Computed values

Q: What does PBEsol give for a single Mo adatom on one layer of pseudomorphic Co on Ru(0001) (remark: the same calculation in r2SCAN+rVV10 missed its lab check on metal adatoms; the adatom is metastable, as it's lower once it enters or rearranges the surface; it's partly embedded in the top layer; the added element's arrangement is assumed)?
A: The E_b of the adatom relative to the free atom (negative = bound) is -6.004 eV.

Q: What does rev-vdW-DF2 give for the band of the O-H stretch of weakly hydrogen-bonded OH bonded to Si (one mode per cell) at the reacting site before the step O-H* + SiH3(NiPr2) → O-SiH3* + HNiPr2 on α-cristobalite SiO2(101) with 4.9 single silanols per nm² (1.6 nm² cell)?
A: The bond length averaged over the stretching bonds is 0.981 Å.

Q: What does r²SCAN give for a nearest-neighbor V_Zn–W_In pair in indium gallium zinc oxide InGaZnO4 (P2/m, no. 10) (chemically ordered cations, lowest-energy relaxed structure in each charge state) (remark: not checked against measurements)?
A: The Ω_rel at q = 0 is -4.2 Å^3.

Task: estimate the HSE06-D3(BJ)//r²SCAN+rVV10 with a CCSD(T) cluster correction result for the etch step (*Si)Ge(OH)3 + HCl(g) → *SiH + GeCl(OH)3(g) (HCl breaking the last Ge-Si back bond) on (111)-oriented silicon in which every top surface atom carries one H atom (in-plane cell area of 1.15 nm²) (remark: r2SCAN+rVV10 missed its lab check on barriers).
Answer: activation barrier relative to the adsorbed reactants 1.93 eV, transition-state energy relative to the separated reactants 1.59 eV and reverse barrier from the adsorbed products 1.95 eV

Q: What does CCSD(T)//ωB97X-D3(BJ) give for the gas-phase dissociative electron attachment e⁻ + GaMe(OMe)2 → GaMe(OMe)⁻ + OCH3 (remark: not checked against measurements)?
A: The reaction threshold energy from thermochemistry at 0 K is 2.52 eV.

Task: estimate the RPBE on r²SCAN+rVV10 geometries result for one Ru adatom on freestanding intact graphene with the in-plane lattice expanded by 2% biaxially (remark: the same calculation in r2SCAN+rVV10 missed its lab check).
Answer: binding energy at the most stable site, relative to the free atom (positive = bound) 1.17 eV

Q: What does PBE0-D3(BJ)/SMD//B3LYP-D4 give for the aqueous reaction Si(OH)2(OSiH3)(CH=CH2) + HF → SiF(OH)2(CH=CH2) + SiH3(OH) (undissociated species, c = 1 mol/L, pure H2O as implicit solvent only) (remark: checked against only a few measurements; the continuum hydrates HF too weakly)?
A: The ΔG_rxn at 25 °C is -29.7 kJ mol⁻¹.

Task: estimate the r²SCAN result for an O atom (bonded to 2 In and 2 Zn at 2.00 to 2.40 Å) in amorphous In-Ga-Zn oxide (In:Ga:Zn = 1:1:2) (defect-free, quenched sample 2) (remark: such values missed their lab check; a learned potential made the glass).
Answer: C_Q (e²qQ/h) of ¹⁷O -2.19 MHz and EFG asymmetry parameter η 0.40

Q: What does LDA give for wurtzite Ga0.75Sc0.25N with B on 8.33% of the cation sites (stress-free, one quasi-random Ga32Sc12B4N48 cell) (remark: not checked against measurements)?
A: The static dielectric constant perpendicular to c at fixed strain is 11.57 and the κ_33 (static, fixed strain) is 13.08.

Task: estimate the scalar-relativistic r²SCAN result for a single gas-phase pair of neutral Mg and Bi atoms (spin treatment: unrestricted, state: lowest found).
Answer: number of unpaired electrons (n_α − n_β) at r = 0.25 Å 1, number of unpaired electrons (n_α − n_β) at r = 0.3 Å 1, number of unpaired electrons (n_α − n_β) at r = 0.35 Å 1, number of unpaired electrons (n_α − n_β) at r = 0.4 Å 1, number of unpaired electrons (n_α − n_β) at r = 0.45 Å 1 and number of unpaired electrons (n_α − n_β) at r = 0.5 Å 1

Task: estimate the r²SCAN result for a Zn atom (bonded to 5 O; to 4 O without the defect; 2.59 Å from the defect) at interstitial H (charge -1; as a hydroxyl; nearest metals Zn at 2.3 Å, Zn at 2.6 Å, Zn at 2.6 Å, Zn at 2.6 Å and Zn at 2.7 Å) in amorphous indium-zinc oxide (1:2 In:Zn) (remark: not checked against measurements; a learned potential made the glass; it may ionize in a larger cell; metals trap two of the electrons, and in HSE06 such forms are almost never as stable as charge +1; without the cell's charged background, about 0.2 eV higher per unit of positive charge; with the core hole its sign may differ).
Answer: initial-state chemical shift of the Zn 1s binding energy from its mean in the defect-free film -0.10 eV and initial-state ΔBE(Zn 1s) vs. the same atom without the defect -0.30 eV

Task: estimate the scalar-relativistic ωB97M-V result for a single gas-phase pair of neutral Co and Cu atoms (lowest state identified, atoms colliding head-on, vs. initial relative kinetic energy) (remark: not checked against measurements).
Answer: distance of closest approach at 1 eV 1.746 Å, distance of closest approach at 3 eV 1.631 Å, distance of closest approach at 10 eV 1.431 Å, distance of closest approach at 30 eV 1.202 Å, distance of closest approach at 100 eV 0.956 Å and distance of closest approach at 300 eV 0.736 Å

Q: What does HSE06 give for an N vacancy near the SiO2/Si3N4 interface (6.2 Å from interface 2 in a-Si3N4, coordinated by 3 Si) (remark: one site in one model; this method missed its lab check)?
A: The isotropic 29Si hyperfine splitting constant of the atom bearing the most spin density, in the -2 charge state is -561.6 MHz.

Q: What does r²SCAN give for a single H atom inserted into amorphous WN (not ZPE-corrected, mean across cells) (remark: not checked against measurements; a learned potential made the glass)?
A: The solution energy E_sol at the lowest-energy site (per atom, referenced to H2 gas) is -0.35 eV.

Task: estimate the r²SCAN on HSE06 geometries result for a nearest-neighbor V_Zn–Li_Zn pair in zinc oxide ZnO (charge -2, spin 1/2, about C1 symmetry, nucleus: Zn with 4 O at 1.94 to 1.99 Å, 3.48 Å from the atom with the most spin) (remark: the isotropic part lacks core polarization).
Answer: isotropic hyperfine coupling constant of ⁶⁷Zn -1.79 MHz and axial hyperfine parameter b(⁶⁷Zn) (where A∥ = a + 2b) 0.10 MHz

Task: estimate the PBE0-D3(BJ)//ωB97X-D3(BJ) result for cleavage of the WHCl2–Cl bond in gas-phase WHCl3 (remark: not checked against measurements).
Answer: bond dissociation energy (BDE) at 0 K 4.28 eV